Computed values

Crystal; Space group; Case; Theory; Remark; Result
SrHf₄(AsO₄)₆; R-3, No. 148; (01-12) surface, As termination above O; r²SCAN; -; "energy of occupied surface states above the valence band maximum 1.03 eV; unoccupied surface-state position below the conduction band edge 0.22 eV; average surface stress (fxx + fyy)/2 (positive in tension) 1.2 N/m"
ZnTi(BO₃)₂; P2₁/c, No. 14; substitutional niobium impurity at the titanium site (Nb(Ti)); r2SCAN with HSE06 band edges; -; "number of unpaired electrons (q = +1) 0.00; number of unpaired electrons (q = 0) 1"
MnAt2; P-3m1; -; HSE; -; calculated band gap energy Eg of the free-standing monolayer 3.29 eV
AgAl₃As₂Se₂; P-4m2, No. 115; neutral selenium vacancy (V(Se)), μ_Se at the Se-rich limit; r²SCAN; -; formation energy E_f 2.67 eV
Ba₂MgBiSb; Cmc2₁, No. 36; (100) surface, Ba₂MgBiSb termination above Ba₂MgBiSb, from the bulk band edges; HSE; -; conduction band minimum below the vacuum level 2.68 eV
BaMg₂Bi₂; P-3m1, No. 164; bismuth vacancy (V(Bi)); HSE; further charges may be stable; "(0/+1) CTL above the VBM 1.12 eV; (0/+1) CTL below the CBM 0.00 eV"
UTcC₂; Pnma, No. 62; (001) surface, C termination above U; r²SCAN; -; outward relaxation of surface C atoms relative to the slab center -0.27 Å
K2Mg2AsP; P4mm; C on P's site, in the growth that favours it most; r2SCAN+rVV10 with HSE06 band edges; -; defect formation energy E^f for a mid-gap Fermi level 2.35 eV
3R-molybdenum disulphide; R3m, No. 160; native molybdenum interstitial (Moᵢ); r2SCAN+rVV10 with HSE06 band edges; further charges may be stable; "number of unpaired electrons (q = +2) 0.00; number of unpaired electrons (q = +1) 1; number of unpaired electrons (q = 0) 0.00"
β-gallium(III) oxide; C2/m, No. 12; hydrogen–magnesium defect pair (Hᵢ–Mg(Ga)); HSE; shallow levels aren't counted; "highest stable q 1 e; lowest charge at which the defect is stable 0 e"
IO2F; P212121; (001) surface, ending in O over F; r2SCAN+rVV10; -; specific surface energy 0.48 J m⁻²
Ba2MgReO6; Fm-3m; (100) surface, ending in MgReO4 over O; r²SCAN; -; E_vac − EF 3.75 eV